First-principles data

Within PBE, the (100) surface of PtBi2 (space group I4/mmm) (6.8 Å film) is found to have a surface energy of 0.6 J m⁻².